monoclinic ordered Ta₀.₅Nb₀.₅Te₂ (P2/m, no. 10) was studied in DFT-LDA, where its energy of formation equals -0.39 eV/atom.

cubic Ca₃AsCl₃ (Pm3̄m, no. 221) was studied in r2SCAN meta-GGA, where its energy of formation equals -2.32 eV/atom.

Within r2SCAN+rVV10, tetragonal Bi₂SnLi₃ (P4/mmm, no. 123) is found to have an energy of formation of -0.37 eV/atom.

Within HSE06+D3, CsLuMgS3 (Cmcm) is found to have an energy of formation of -1.93 eV/atom.

rhombohedral LiAsTe₂ (R3̄m, no. 166) was studied in r2SCAN+rVV10, where its energy of formation equals -0.39 eV/atom.

rhombohedral ZnCu₂Ba (R3̄m, no. 166) was studied in DFT (PBEsol), where its energy of formation equals -0.10 eV/atom.

orthorhombic CdNO₃Br (Pna2₁, no. 33) was studied in r2SCAN+rVV10, where its energy of formation equals -0.70 eV/atom.

Within r2SCAN+rVV10, tetragonal YOS (I4/mmm, no. 139) is found to have an energy of formation of -2.90 eV/atom.

Within r2SCAN+rVV10, TlCu3Te3 (Immm) is found to have an energy of formation of -0.14 eV/atom.

Within r2SCAN meta-GGA, orthorhombic CdAuCa (Pnma, no. 62) is found to have an energy of formation of -0.67 eV/atom.

Within r2SCAN meta-GGA, CaPbTi2O6 (Amm2) is found to have an energy of formation of -2.98 eV/atom.

Within r2SCAN meta-GGA, rhombohedral Th₉Cu₂P₂O₁₆ (R3̄m, no. 166) is found to have an energy of formation of -3.61 eV/atom.

tetragonal BiTl₂Sr (P4/mmm, no. 123) was studied in r2SCAN meta-GGA, where its energy of formation equals -0.49 eV/atom.

Within r2SCAN meta-GGA, monoclinic FeAsTe (P2₁/c, no. 14) is found to have an energy of formation of 0.00 eV/atom.

Within r2SCAN meta-GGA, orthorhombic RuNbAs (Ima2, no. 46) is found to have an energy of formation of -0.47 eV/atom.

Zn3PoBr4 (Cm) was studied in r2SCAN+rVV10, where its energy of formation equals -0.77 eV/atom.

orthorhombic InHS₂ (Pmn2₁, no. 31) was studied in r2SCAN meta-GGA, where its energy of formation equals -0.53 eV/atom.

monoclinic ZnBeSe₄C₄N₄ (P2₁, no. 4) was studied in r2SCAN meta-GGA, where its energy of formation equals 0.05 eV/atom.

tetragonal AgLaSe₂ (P4̄2₁m, no. 113) was studied in r2SCAN meta-GGA, where its energy of formation equals -1.50 eV/atom.

Within r2SCAN+rVV10, Ge2N3H (Cmc21) is found to have an energy of formation of -0.26 eV/atom.

Within r2SCAN meta-GGA, Na7LiO4 (R3m) is found to have an energy of formation of -1.40 eV/atom.

Within r2SCAN+D4, monoclinic AsTeI (P2₁/m, no. 11) is found to have an energy of formation of -0.12 eV/atom.

Within r2SCAN+D4, Lu2CI2 (P-3m1) is found to have an energy of formation of -1.17 eV/atom.

Within r2SCAN meta-GGA, monoclinic ordered Ga₀.₆Al₀.₄Sb₀.₂As₀.₈ (Cm, no. 8) is found to have an energy of formation of -0.46 eV/atom.

Within optB86b-vdW, TaNbSe2Cl2 (Pmn21) is found to have an energy of formation of -1.13 eV/atom.

Within r2SCAN meta-GGA, skutterudite Os₄LaP₁₂ is found to have an energy of formation of -0.71 eV/atom.

hexagonal AuRb₃Cl₂ (P6₃/mcm, no. 193) was studied in r2SCAN+rVV10, where its energy of formation equals -1.55 eV/atom.

Within r2SCAN+rVV10, triclinic TaWO₇Cl (P1̄, no. 2) is found to have an energy of formation of -1.95 eV/atom.

YB2C2 (P4/mbm) was studied in r2SCAN meta-GGA, where its energy of formation equals -0.53 eV/atom.

Within r2SCAN+rVV10, TlOCl (Pmmn) is found to have an energy of formation of -0.89 eV/atom.

orthorhombic BeLi₆O₄ (Pban, no. 50) was studied in r2SCAN meta-GGA, where its energy of formation equals -2.07 eV/atom.

cubic ThPdBa₂O₆ (Fm3̄m, no. 225) was studied in HSE06 hybrid DFT, where its energy of formation equals -2.46 eV/atom.